First-principles data

wurtzite aluminum nitride, osmium-for-aluminum substitution (OsAl), charge +2, spin 1/2, about Cs symmetry, nucleus: Al with 4 N at 1.85 to 1.98 Å, 2.99 Å from the atom with the most spin, mean of 2 alike / r2SCAN on HSE06 geometries / ²⁷Al quadrupolar coupling constant: 11.3 MHz / Voronoi spin population of the atom: 0.011 electrons